Computed values

According to HSEsol, Te2Se (Pnnm) has a calculated E_gap of 0.65 eV.